First-principles data

According to B3LYP-D4/C-PCM with 12 explicit outer waters, [Zn(CH₂N₅)(OH)(H₂O)₂] in aqueous solution (tetrahedral, singlet, ligand bound by 1 ring N; ligand, in any protonation state: 5-aminotetrazolate) has an average distance from zinc to the nitrogen donor in the ligand's ring of 2.000 Å, a mean Zn–O(hydroxo) distance of 1.911 Å, a mean Zn–O(aqua) distance of 2.049 Å, a number of hydrogen bonds donated to outer-sphere water molecules of 4 and a no. of H-bonds accepted from outer H₂O of 5.